First-principles data

We ran r2SCAN meta-GGA on a C vacancy neighboring N on the C site (V_C–N_C) in zinc-blende CSi (global-minimum configuration found for each charge state) (remark: not checked against measurements) and found that its min eig(Pij), elastic dipole tensor, q = -1, EF − E_VBM = 0 (positive for expansion) is -26.3 eV, its intermediate principal value of the elastic dipole tensor (positive = expansive) for charge state -1, Fermi level at the VBM is 5.3 eV and its highest principal component of the elastic dipole tensor, P_max (charge state -1, Fermi level at the valence band maximum, positive for expansion of the host) is 14.9 eV. When an H atom (neighbours Zn at 1.76 Å (which has 4 O), Zn at 1.85 Å (4 O); nearest O at 2.41 and 2.43 Å) with the most spin in its sphere at interstitial H (charge 0; as H on metal; nearest metals Zn at 1.8 Å, Zn at 1.8 Å, In at 3.6 Å, In at 3.6 Å and Zn at 3.6 Å) in amorphous In-Zn oxide (In:Zn = 1:1) is calculated with r2SCAN meta-GGA (remark: a learned potential made the glass; this form is never the stable one in HSE06), the isotropic part of the ¹H hyperfine tensor is 811 MHz, the principal value of A(¹H) with the smallest magnitude is 810 MHz, the ¹H A-tensor principal value (middle by absolute value) is 811 MHz and the largest-magnitude principal value of the ¹H hyperfine tensor is 812 MHz. When isolated antimony adatom on an unsupported phosphorene monolayer is calculated with r2SCAN+rVV10+SOC (remark: such values missed their lab check), the trap level Et − Ev (+/0) is 0.36 eV, the trap depth Ec − Et (+/0) is 0.67 eV, the (+1/0) charge transition level relative to the vacuum level is -4.83 eV, the trap level Et − Ev (0/-) is 1.14 eV, the trap depth Ec − Et (0/-) is -0.10 eV and the (0/-1) charge transition level relative to the vacuum level is -4.06 eV. We ran r2SCAN ΔSCF on r2SCAN+rVV10 geometries on a C atom (in a molecule with no bond to the surface; bonded to 3 H and C) of intact adsorbed RuCpEt(CO)2 on amorphous SiO2 with 4.1 OH per nm² (coverage 0.69 per nm²) (remark: not checked against measurements; one small patch, and a learned potential made the glass; the surface is metastable, as it has a lower form) and found that its core-level C 1s binding-energy shift (relative to C bonded to 3 H and C in gaseous RuCpEt(CO)2) is -0.40 eV, its initial-state part of the C 1s shift (relative to C bonded to 3 H and C in gaseous RuCpEt(CO)2) is 0.20 eV and its final-state (screening) part of the C 1s shift (relative to C bonded to 3 H and C in gaseous RuCpEt(CO)2) is -0.60 eV. When an O vacancy with Mg in place of Hf beside it near the interface of amorphous HfO2 on amorphous InGaZnO4 (z = 0.0 Å into amorphous HfO2, with z = 0 at interface 1) is calculated with TASK (remark: one site in one model; shallow levels aren't counted; includes a wider rearrangement of the stack), the only stable charge state within the gap of amorphous InGaZnO4 is 0.00 e. When a C atom (in C4H10Ga; bonded to 2 H, C and Ga; one of 2 alike) of reacted GaEt3 (split into C4H10Ga (on O) and C2H5 (on Mo)) on Mo(110)-(2×1) with 0.5 ML of O in threefold hollow sites (coverage = 0.89/nm2) is calculated with r2SCAN on r2SCAN+rVV10 geometries (remark: other products may be lower), the ground-state QTAIM charge of C is -0.39 e, the Bader charge on core-ionised C, counting the hole's positive charge is -1.15 e and the change in adsorbate Bader electron population from the ground state to the core-hole state (overestimates electron transfer) is 0.38. When CH2C* dissociation into CH2* and C* on Ni(111) is calculated with RPBE//rev-vdW-DF2 (remark: not checked against measurements), the reaction energy with each species adsorbed separately is 1.00 eV. We ran r2SCAN meta-GGA on the 16 O atoms (those within 4 Å of the defect) at an O vacancy holding two H (charge 0; as two H on metals; the missing O was bonded to 2 In, 1 Ga and 1 Zn; nearest metals Zn at 1.9 Å, Ga at 2.1 Å, In at 2.5 Å, In at 3.1 Å and In at 3.6 Å) in a-In–Ga–Zn–O with cation ratio In:Ga:Zn = 3:2:1 (remark: not checked against measurements; a learned potential made the glass) and found that its initial-state contribution to the mean oxygen 1s binding-energy shift from the same atoms in the absence of the defect is -0.06 eV. We ran r2SCAN meta-GGA on a Ga atom (bonded to 5 O; 3.53 Å from the defect) at interstitial H (charge +1; as a hydroxyl; nearest metals Zn at 2.6 Å, In at 2.6 Å, In at 2.7 Å, Ga at 3.4 Å and Ga at 3.4 Å) in amorphous InGaZnO4 (cooled at 270 K/ps) (remark: not checked against measurements; a learned potential made the glass; without the cell's charged background, about 0.2 eV higher per unit of positive charge; with the core hole its sign may differ) and found that its initial-state Ga 1s core-level binding energy shift relative to the Ga average in the defect-free film is -0.24 eV and its change in the atom's initial-state Ga 1s binding energy on introducing the defect is 0.03 eV. When the gas-phase dissociation Ag(Me-amd) → Ag + Me-amd (Me-amd: N,N'-dimethylacetamidinato) is calculated with ωB97M-V//ωB97X-D3(BJ) (remark: not checked against measurements), the bond dissociation energy (BDE) at 0 K is 2.02 eV. When the gas-phase electron-impact dissociative ionization ZrHF3 + e⁻ → H⁺ + ZrF3 + 2e⁻ is calculated with r2SCAN-D4//ωB97X-D3(BJ) (remark: not checked against measurements), the thermochemical onset at 0 K is 16.65 eV. When initially bare AlN(10-10), after replacing 1.1 N per nm² by 3 Cl each (0.93 nm² cell) is calculated with RPBE//r2SCAN+rVV10, the ΔE_vac vs. the unmodified surface (referenced to the potential deep in the slab) is 1.38 eV. We ran r2SCAN+rVV10 on O-adsorbed monolayer MoS2 at a coverage of 11.5 O nm⁻² (A = 1.40 nm² per surface cell) (remark: a rebuilt layer, which a real surface needn't reach) and found that its average Bader charge before modification on lifted surface S bonded to 2 added O is -0.66 e and its Bader charge after modification (mean), lifted surface S bonded to 2 added O is 2.16 e. We ran PBE0-D3(BJ)//ωB97X-D3(BJ) on the pre-reactive complex for gas-phase ligand exchange between InCl3 and Zn(C2H5)2 to form In(C2H5)Cl2 and Zn(C2H5)Cl (spin singlet) (remark: not checked against measurements) and found that its ΔH(298 K) relative to separated reactants is -35.0 kJ mol⁻¹. We ran HSE06 (partly with r2SCAN force constants) + T-matrix and Boltzmann transport on Ca on the Hf site (Ca_Hf) in monoclinic HfO2 (1 × 10²⁰ defects per cm³ in the -2 charge state, phonon-carrier scattering not included, axes chosen so that a < b < c) (remark: the same calculation in r2SCAN missed its lab check on dopants that give free carriers; the defect's scattering is probably a little low; the host's anharmonic force constants fit less well than usual) and found that its lattice thermal conductivity κ_lat in the [100] direction at 300 K is 11.9 W m⁻¹ K⁻¹, its lattice thermal conductivity along the b axis at 300 K is 12.7 W m⁻¹ K⁻¹ and its κ_lat normal to the ab plane at 300 K is 10.1 W m⁻¹ K⁻¹. When the Rh + Ir system (two neutral atoms in free space) (lowest electronic state identified) is calculated with scalar-relativistic r2SCAN, the highest occupied molecular orbital (HOMO) energy at r = 0.9 Å is -4.57 eV, the highest occupied molecular orbital (HOMO) energy at r = 1 Å is -4.42 eV, the highest occupied molecular orbital (HOMO) energy at r = 1.1 Å is -4.36 eV, the highest occupied molecular orbital (HOMO) energy at r = 1.2 Å is -4.08 eV, the highest occupied molecular orbital (HOMO) energy at r = 1.3 Å is -4.02 eV and the highest occupied molecular orbital (HOMO) energy at r = 1.4 Å is -4.05 eV. We ran r2SCAN meta-GGA on an O atom (bonded to 2 Ga at 1.77 to 1.80 Å) in Ga2O3 (amorphous) (non-defective cell, melt-quench realization 1) (remark: such values missed their lab check; a learned potential made the glass) and found that its C_Q(¹⁷O) is -7.35 MHz and its asymmetry ηQ of the quadrupole coupling tensor is 0.28. We ran ωB97X-D3(BJ) on gaseous C6HF5⁻ (doublet, anion of: pentafluorobenzene) and found that its zero point energy (ZPE) is 1.533 eV. We ran r2SCAN meta-GGA on an In atom (bonded to 5 O; 2.57 Å from the defect) at an O vacancy holding one H (charge -1; as H on metal; the missing O was bonded to 3 In and 1 Ga; nearest metals Ga at 1.7 Å, In at 2.4 Å, In at 2.6 Å, In at 2.9 Å and In at 3.4 Å) in amorphous In-Ga-Zn oxide (In:Ga:Zn = 3:1:1) (remark: such values missed their lab check, which had only other elements; a learned potential made the glass; it may ionize in a larger cell; metals trap two of the electrons, and in HSE06 such forms are almost never as stable as charge +1; includes a lasting rearrangement of the glass) and found that its quadrupole coupling constant C_Q of ¹¹⁵In is 235 MHz and its asymmetry ηQ of the quadrupole coupling tensor is 0.83. When (111) cleavage through a layer of substitutional Ge on Ag sites in Ag (#225) (Ge areal density 3.42 nm⁻², i.e. 1 per 4 in-plane primitive cells, uncharged cell, interlayer spacing 2.37 Å at the cut) is calculated with RPBE on rescaled r2SCAN geometries (remark: the same calculation in r2SCAN missed its lab check), the change in relaxed work of separation per Ge atom (bulk-to-surface segregation energy, negative if embrittling) is -0.21 eV and the relative change in relaxed W_sep vs. the pure crystal is -9.5 %. We ran ωB97M-V/C-PCM//B3LYP-D4 on Si nitride Si-N bond cleavage by F⁻ (Si(OH)3-NH2 cluster, water as solvent) (no further explicit waters, etchant at 1 mol/L, associative path) (remark: this method missed its lab check; with so few waters the separated reactants lie too high, so the etchant seems too reactive) and found that its Gibbs free energy of association of the separated reactants into the reactant complex at 25 °C is -30.3 kJ mol⁻¹, its ΔG of TS1 for Si-F bond formation at 25 °C with respect to the separate reactants is 41.8 kJ mol⁻¹, its Gibbs free energy of the intermediate (adduct) relative to the separated reactants at 25 °C is 1.7 kJ mol⁻¹ and its Gibbs free energy of the product complex relative to the separated reactants at 25 °C is -55.9 kJ mol⁻¹. We ran HSE06-D3(BJ)//r2SCAN+rVV10 on the reaction Si-H* + MoO2Br2 → Si-(MoO2Br2·H)* on Si(100)-2×1:H, with a single H on every dimer atom (slab cell with a surface area of 1.18 nm²) (remark: not checked against measurements) and found that its ΔE, separated reactants → adsorbed products is -0.94 eV. We ran ωB97X-D3(BJ) on gaseous TaOCl2⁺ (singlet, cation of: dichlorooxotantalum) and found that its d(Ta–O) is 1.672 Å, its center–ligand internuclear distance R(Ta–Cl) is 2.216 Å, its bond angle ∠(Cl–Ta–Cl) is 109 ° and its ∠Cl–Ta–O is 106 °. We ran a collision-limit estimate on ωB97M-V//PBE0-D3(BJ) on the gas-phase reaction HfEt4 → HfEt3 + Et (remark: not checked against measurements) and found that its upper limit of log10 k∞ (k∞ in s⁻¹) at 200 °C is -16.0, its upper limit of log10 k∞ (k∞ in s⁻¹) at 300 °C is -9.8 and its upper limit of log10 k∞ (k∞ in s⁻¹) at 400 °C is -5.5.